{"compound": "MgGe2", "space_group": "R-3m, #166", "method": "GGA-PBEsol", "volume [Å³ per atom]": 20.6}